Calculated properties

| formula | case | functional | remark | result |
|---|---|---|---|---|
| perfect crystal of bcc Mo | smallest cell, too small to slip, elongated along the normal to (310) at 0 K without lateral cell relaxation or shear, tensile stress counted positive | GGA-PBEsol | - | normal stress (at 31.5% strain) 42.5 GPa; normal stress (at 33% strain) 42.5 GPa; normal stress (at 36% strain) 42.4 GPa; normal stress (at 39% strain) 42.4 GPa |
| Σ11 (113)[1-10] symmetric tilt grain boundary in fcc Cu | elongated normal to the grain boundary at 0 K with transverse dimensions constrained, 22-site bicrystal of least width 2.5 Å, boundaries separated by 12 Å, 450 eV plane-wave cutoff, strain based on the clean bicrystal's length, positive values tensile | GGA-PBEsol | not fully relaxed | normal stress (at 23.25% strain) 14.2 GPa; normal stress (at 24% strain) 16.3 GPa |
| interstitial B at the Σ7 (321)[-111] symmetric tilt grain boundary in bcc W | one B per 0.38 nm² of grain boundary, 0 K tensile test along the boundary normal without Poisson contraction, 60-site bicrystal, smallest width 5.5 Å, boundary separation 13 Å, strain referenced to the pristine bicrystal length, tensile positive | r²SCAN | - | normal stress (at 15.75% strain) 38.3 GPa |